DFT results

1. Ni7Au2 (P-62m): HSE06 hybrid DFT net moment 0.7 μB/atom
2. BaVNiAs2 (I-4m2), magnetic configuration: parallel: r2SCAN meta-GGA density of states within about 0.4 eV of the Fermi level 0.477 states/eV per atom, spin polarisation near the Fermi level 39.52 %, largest spin moment on one atom 1.561 μB
3. TiRuPtZn (F-43m): r2SCAN meta-GGA density of states within about 0.4 eV of the Fermi level 0.181 states/eV per atom
4. Sr2Pt3ZnGe4 (P-4m2): MS1 energy of formation -0.8 eV/atom